Simulation summary

When a complex of In on a lattice site and Se on a lattice site in diamond cubic Si (#227) (charge 0, spin 1/2, about C3v symmetry, nucleus: Se with 3 Si at 2.48 Å and 1 In at 2.74 Å, part of the defect, 2.48 Å from the atom with the most spin) is calculated with DD-PBE0 on HSE06 geometries (remark: probably depends on the cell's size), the integrated spin magnetization in the atom's Voronoi volume is 0.037 electrons.
We ran r2SCAN on an In atom (bonded to 4 O; 2.84 Å from the defect) at an O vacancy holding one H (charge -1; as H on metal; the missing O was bonded to 3 In and 1 Zn; nearest metals Zn at 2.1 Å, In at 2.3 Å, In at 2.5 Å, In at 2.5 Å and In at 2.8 Å) in amorphous InGaZnO4 of low density (5.53 g/cm³) (remark: such values missed their lab check, which had only other elements; a learned potential made the glass; it may ionize in a larger cell; metals trap two of the electrons, and in HSE06 such forms are almost never as stable as charge +1; the sign means little, as η is near 1) and found that its ¹¹⁵In nuclear quadrupole coupling constant (C_Q) is 115 MHz and its asymmetry η_Q of the quadrupole coupling tensor is 0.98.
We ran PBEsol on HSE06 geometries on a complex of substitutional N on the O site and substitutional N on the O site in zircon (ZrSiO4) (charge -1, spin 1/2, about C1 symmetry, nucleus: Zr with 7 O at 2.13 to 2.30 Å and 1 N at 2.16 Å, 2.16 Å from the atom with the most spin) (remark: this charge is never the stable one; the sign means little, as η is near 1) and found that its ⁹¹Zr quadrupole coupling constant C_Q is -30.4 MHz.
When Al–Cl scission in adsorbed Al(N(CH3)2)3Cl yielding surface-bound Al(N(CH3)2)3 and Cl fragments on Al/Ru-terminated RuAl(110) is calculated with harmonic transition-state theory on r2SCAN+rVV10//rev-vdW-DF2 (remark: the same calculation in rev-vdW-DF2 missed its lab check on barriers; the slab's lower magnetic state isn't used), the log10 of the forward rate constant in s⁻¹ at 200 °C is 7.8, the log10 of the forward rate constant in s⁻¹ at 300 °C is 8.8, the log10 of the forward rate constant in s⁻¹ at 400 °C is 9.5 and the log10 of the reverse reaction rate per site in s⁻¹ at unit coverages and 300 °C is 5.0.
When Ta ad-cluster of 5 atoms on Rh(111) (lowest-lying isomer found, unreacted with the support) is calculated with PBEsol (remark: the same calculation in r2SCAN+rVV10 missed its lab check), the energy gain per atom on clustering of isolated adatoms (positive if clustering is favourable) is -0.22 eV, the energy to remove one atom from the cluster as an isolated adatom is -0.06 eV, the E_form per atom (vs. bulk metal) is 0.45 eV, the energy released per atom on forming the adsorbed cluster from free gas-phase atoms (positive if exothermic) is 8.48 eV and the binding energy relative to separate adsorbed clusters of 3 and 2 atoms (positive if bound) is 0.15 eV.
When a Mo atom (bonded to 5 S at 2.35 to 2.39 Å; 2.4 Å from the defect's centre; 3.0 Å into the monolayer MoS2 from the other interface) at an S vacancy (charge -1; spin moment 1 μB; 1.5 Å into the monolayer MoS2 from the interface) in a stack of amorphous SiO2 on single-layer MoS2 is calculated with r2SCAN ΔSCF on HSE06+D3(BJ) geometries (remark: atoms' shifts narrowly missed their lab check; one small model of the interface; the mean of any spin-split line; includes a wider rearrangement of the stack; atoms move off their sites), the Mo 3d core-level binding-energy shift relative to the mean line inside the defect-free monolayer MoS2 is -0.79 eV.
When the homogeneous gas-phase protolytic reaction between WH3Cl3 and H2 producing WH4Cl2 and HCl is calculated with ωB97M-V//ωB97X-D3(BJ), the quantum tunnelling correction factor at 100 °C from the Eckart model for the highest transition state is 1.3, the quantum tunnelling correction factor at 200 °C from the Eckart model for the highest transition state is 1.2, the quantum tunnelling correction factor at 300 °C from the Eckart model for the highest transition state is 1.1 and the quantum tunnelling correction factor at 400 °C from the Eckart model for the highest transition state is 1.1.
When a suspended 0.44 nm diameter [100]-oriented nanowire of TaC (#225) (6 atoms/cell, cell formula Ta3C3) is calculated with r2SCAN (remark: another spin state competes), the DOS at E_F is 0.396 states/(eV atom).
We ran PBEsol on the Rh-doped Σ3(110) twist grain boundary in bcc molybdenum (one segregated atom for every 0.84 nm² of boundary) (remark: the same calculation in r2SCAN missed its lab check) and found that its E_seg at the most favorable segregation site, relative to a substitutional site in bulk Mo (negative if bound) is -0.48 eV.
We ran LC-ωPBE-D3(BJ)/SMD//B3LYP-D4 on the wet-etch reaction in which aqueous OH⁻ breaks the Si-Si bond of silicon modeled as a SiH(SiH3)2-SiH3 cluster (3 additional explicit water molecules, 1 M etchant, associative mechanism) (remark: this method missed its lab check; the change with temperature is unreliable) and found that its log₁₀(k_TST/s⁻¹) per bond (80 °C, [etchant] = 1 M) is 0.3.
When the reaction AlH3(N(CH3)3)* → AlH2(N(CH3)3)* + H* on Al-terminated θ-CuAl2(001) precovered with 6.2 I per nm² (A = 1.46 nm²) is calculated with optB88-vdW//rev-vdW-DF2 (remark: the same calculation in rev-vdW-DF2 missed its lab check on clean surfaces' barriers; the layer rearranges into a higher form than its reference, and a lower one may exist), the intrinsic activation energy of the surface step, from the adsorbed reactant is 0.50 eV.
When the reaction O-GaCl2* + H → O-GaCl* + HCl (ligand's removal by a hydrogen atom; following O-H* + GaCl3 → O-GaCl2* + HCl; the grafted Ga is bonded to one O and one OH of the surface) on α-cristobalite SiO2(101) with 4.9 single Si-OH groups per nm² (surface supercell of 1.63 nm²) is calculated with HSE06-D3(BJ)//r2SCAN+rVV10 (remark: not checked against measurements), the E_a (relative to the adsorbed state) is 0.48 eV, the E_TS − E(separated reactants) is 0.43 eV, the E_a,rev (from adsorbed products) is 0.80 eV and the overall kinetic barrier for reaction and desorption (largest cumulative climb between any state and a later one) is 0.48 eV.
When a C atom (bonded to 1 H at 1.11 Å and 3 Si at 1.94 to 1.99 Å; bonded to the added H; 6.9 Å into the 4H-SiC from the other interface) at interstitial H (charge +1; 7.3 Å into the 4H-SiC from the interface) in a stack of nitrided SiO2/4H-SiC(11-20) is calculated with r2SCAN ΔSCF on HSE06 geometries (remark: atoms' shifts narrowly missed their lab check; one small model of the interface), the change in the same atom's C 1s binding energy on introducing the defect is 1.66 eV.
When a complex of substitutional Ba on the Hf site and F in an interstitial position in monoclinic HfO2 (most favourable atomic arrangement for each defect charge) is calculated with HSE06 (remark: not checked against measurements), the ΔE^f (q = -1, E_F = E_v, hydrostatic, ΔV/V_0 = -1.5%) is 363 meV, the ΔE^f (q = -1, E_F = E_v, hydrostatic, ΔV/V_0 = +1.5%) is -361 meV, the formation enthalpy change of the defect in charge state -1 with -2% equibiaxial strain in the (001) plane, Fermi energy at the valence-band edge is 930 meV, the formation enthalpy change of the defect in charge state -1 with +2% equibiaxial strain in the (001) plane, Fermi energy at the valence-band edge is -917 meV, the strain-induced shift in formation energy for charge state q = -1 with E_F at the valence band maximum, uniaxial stress along [100], ε = -1% is 118 meV and the strain-induced shift in formation energy for charge state q = -1 with E_F at the valence band maximum, uniaxial stress along [100], ε = +1% is -134 meV.
When the aqueous cleavage of the Ge-Ge bond of Ge(OH)3-GeH3 (a cluster model of germanium) by HF with H3O⁺ (3 further explicit waters, etchant at 1 mol/L, its parts already together, associative path) is calculated with r2SCAN-D4/SMD//B3LYP-D4 (remark: this method missed its lab check; the change with temperature is unreliable; ωB97M-V's barriers for Ge and SiGe are far above those from measured etch rates), the log₁₀(k_TST/s⁻¹) per bond (80 °C, [preassociated etchant] = 1 M) is -14.1.
When NO adsorbate on a bare hexagonal La2O3(0001) slab (adsorbed as the whole molecule, 0.83 per square nanometre) is calculated with r2SCAN+rVV10 (remark: not checked against measurements), the adsorption energy (negative if bound) is -0.40 eV.
When gaseous Re(SiHCl2)Cl4 is calculated with PW6B95-D3(BJ)//ωB97X-D3(BJ) (remark: the singlet is spin-contaminated, so the true gap may be twice this; strong spin-orbit coupling is left out), the singlet–triplet splitting E(S) − E(T) is 27.0 kJ mol⁻¹.
When tetragonal (P42/nmc) Hf0.75Zr0.25O2 with La on 6.25% of the cation sites and compensating vacancies on 1.56% of the O sites (stress-free, one quasi-random Hf23Zr7La2O63 cell) is calculated with HSE06 on r2SCAN+rVV10 geometries (remark: not checked against measurements; the tetragonal cell is distorted, and is tetragonal only on average), the highest occupied state relative to that of the ferroelectric Pca2_1 phase (anion alignment) is 0.06 eV and the ΔE_C relative to the polar Pca21 phase (aligned at the anions) is 0.39 eV.
When the reaction Si-O + CH3OH → Si-OCH3 + H-O of one molecule with one Si-O bond in OSG network (SiCOH) of composition Si32C16O48H32 whose bridging units are 25% CH2 (min. found across such bonds) is calculated with r2SCAN+rVV10 (remark: barely checked against measurements; the glass is a bond-switching model; probably about 0.2 eV too low, to judge by coupled cluster on molecules), the E_TS (vs. free gas + empty glass) is 0.78 eV.
We ran PBEsol on HSE06 geometries on Cr on Ga's site in zinc-blende GaP (F-43m) (charge -2, spin 5/2, about Td symmetry, nucleus: P with 3 Ga at 2.31 Å and 1 Cr at 2.40 Å, 2.4 Å from the atom with the most spin, mean of 4 alike) and found that its integrated spin magnetization in the atom's Voronoi volume is 0.063 electrons.
When an O atom (bonded to 2 In and 2 Ga; 3.05 Å from the defect) at an O vacancy (charge 0; the missing O was bonded to 1 In, 2 Ga and 1 Zn; nearest metals In at 1.6 Å, Ga at 1.6 Å, Ga at 2.7 Å, Zn at 3.1 Å and Ga at 3.2 Å) in a-In–Ga–Zn–O with cation ratio In:Ga:Zn = 3:2:1 is calculated with r2SCAN (remark: such values missed their lab check; a learned potential made the glass; the structure isn't a minimum in HSE06), the ¹⁷O QCC (C_Q) is 2.80 MHz and the asymmetry η_Q of the quadrupole coupling tensor is 0.61.
We ran RPBE//rev-vdW-DF2 on Al-terminated Ni2Al3(10-11) with an adlayer of N(CH3)2 (A = 1.21 nm²) (remark: not checked against measurements; the surface itself rearranges; may be far too high, as forms that rebuild the surface were set aside) and found that its Ē_f per adsorbate (θ = 6.6 nm⁻², zero of energy: CH4(g), NH3(g), H2(g)) is 3.18 eV.
When the reactant adduct of the vapor-phase abstraction step Ga(CH3)3 + NH2 → Ga(CH2)(CH3)2 + NH3 (2S+1 = 2) is calculated with PW6B95-D3(BJ)//ωB97X-D3(BJ) (remark: not checked against measurements), the ΔH(298 K) relative to separated reactants is -88.6 kJ mol⁻¹.
We ran r2SCAN on HSE06 geometries on a complex of substitutional Cl on the C site and substitutional vanadium on the Si site in 4H-SiC (4H polytype, charge +3, spin 1/2, on the quasi-cubic site of C and the quasi-cubic site of Si, about Cs symmetry, nucleus: C with 4 Si at 1.94 to 2.01 Å and 1 V at 2.22 Å, 2.22 Å from the atom with the most spin) and found that its integrated spin magnetization in the atom's Voronoi volume is 0.021 electrons.
When a lone Pd adatom on stepped Au(111) at the B step (triangular microfacet) is calculated with r2SCAN+rVV10 (remark: this method missed its lab check on barriers), the upper-terrace diffusion barrier (hopping) is 0.078 eV, the step-edge diffusion barrier (hopping along the step's foot) is 0.448 eV, the E_a for step descent by hopping (initial state at the upper step edge) is 0.640 eV, the ΔE_ES for the hopping mechanism, E_TS(descent) − E_TS(terrace) is 0.448 eV, the activation energy for step descent via the exchange mechanism, starting at the upper edge is 0.251 eV and the Ehrlich–Schwöbel barrier via atomic exchange (saddle-point energy at the step minus that on the terrace) is 0.059 eV.
We ran harmonic transition-state theory on RPBE//rev-vdW-DF2 on the reaction SiHCl3* → SiCl3* + H* on Si-terminated PtSi(011) (axes b < a < c) precovered with 5.1 F per nm² (1.58 nm² cell) (remark: may be too fast, as any rise to the separated fragments isn't counted; the reactant is unbound in this method, so this means little) and found that its log10 of the forward rate constant in s⁻¹ at 200 °C is -1.7, its log10 of the forward rate constant in s⁻¹ at 300 °C is 0.7 and its log10 of the forward rate constant in s⁻¹ at 400 °C is 2.3.
We ran PBEsol on HSE06 geometries on a complex of substitutional Al on the Si site and substitutional Y on the Hf site in zircon-type HfSiO4 (charge -1, spin 1/2, about Cs symmetry, nucleus: O with 1 Si at 1.63 Å and 2 Hf at 2.11 to 2.29 Å, 2.73 Å from the atom with the most spin, mean of 2 alike) and found that its isotropic hyperfine interaction with the oxygen-17 nucleus is -3.54 MHz, its A_dip(¹⁷O) (A∥ = A_iso + 2A_dip) is -7.57 MHz, its ¹⁷O quadrupole coupling constant is 2.44 MHz and its integrated spin magnetization in the atom's Voronoi volume is 0.046 electrons.
When the reaction B-N + HBr → B-Br + H-N of one molecule with one B-N bond in amorphous SiBCN containing 8 atomic percent hydrogen (modeled as Si28B24N54C8H10) (at one 1.44 Å bond picked as typical, with the attacked B bonded to 2 N and 1 C, and the leaving N to 1 H and 2 B at angles of 104° and 114° to the bond, before the molecule comes) is calculated with r2SCAN+rVV10 (remark: the glass is a bond-switching model), the Bader effective charge of the B being attacked is 2.16 e and the Bader charge on the leaving N atom is -2.00 e.
We ran HSE06 on substitutional Ag on the Ga site in zinc blende GaSb (Δμ_i = 0 for all elements, relative to the elemental phases) (remark: an unsure finite-size correction; not checked against measurements) and found that its defect formation energy with E_F halfway between the VBM and CBM is 1.48 eV, its ground-state defect charge for E_F − E_V = E_g/2 is -2 e, its formation energy at the VBM for charge state 0 is 1.74 eV, its formation energy at the VBM for charge state -1 is 1.94 eV and its formation energy at the VBM for charge state -2 is 2.36 eV.
When the reaction in which OH⁻ cleaves the B–O bond of the borosilicate glass model fragment BF2-OSi(OH)3 in an aqueous medium (3 additional explicit water molecules, 1 M etchant, associative mechanism) is calculated with ωB97M-V/C-PCM//B3LYP-D4 (remark: this method missed its lab check; no saddle was found, so a constrained structure stands in for it), the ΔG_TS2 relative to the free reactants (B-O breaking, T = 25 °C) is -18.1 kJ mol⁻¹.
We ran r2SCAN on an O atom (bonded to 1 In and 2 Ga; 3.05 Å from the defect) at an O vacancy (charge +2; the missing O was bonded to 1 In, 1 Ga and 1 Zn; nearest metals Zn at 2.2 Å, In at 2.4 Å, Ga at 2.7 Å, Ga at 3.2 Å and Ga at 3.8 Å) in a-In–Ga–Zn–O with cation ratio In:Ga:Zn = 1:4:1 (remark: not checked against measurements; a learned potential made the glass; without the cell's charged background, about 0.2 eV higher per unit of positive charge; with the core hole its sign may differ) and found that its O 1s binding energy shift in the initial-state approximation, relative to the O mean in the pristine film is 0.16 eV and its initial-state O 1s core-level shift (CLS) from the same atom's binding energy in the pristine structure is 0.32 eV.
When C on O's site next to C on O's site in alpha-Al2O3 (R-3c) (charge +1, C1 symmetry, atom: the other of the defect's two C, with 1 C, 3 Al and 1 O as neighbours) is calculated with r2SCAN, the single-atom spring constant k_max along the stiffest direction with all other atoms clamped is 54.8 eV/Å², the self-force constant along the middle principal axis with the rest of the lattice frozen is 19.0 eV/Å² and the on-site force constant along the softest direction (all other atoms fixed) is 10.5 eV/Å².